DFT results

[DFT-HSE06] monoclinic Al8N7P (space group Cm), neutral V(N) defect (site 6 of 7), 32 atoms per supercell, pure elements as reference (remark: doubtful: it includes the strain energy of another functional's geometry): ΔE_f = 4.40 eV
[DFT-r2SCAN] trigonal Ag4Ge2Sc3 (space group P31m), neutral V(Ge) defect, 27 atoms per supercell, pure elements as reference: ΔE_f = 2.40 eV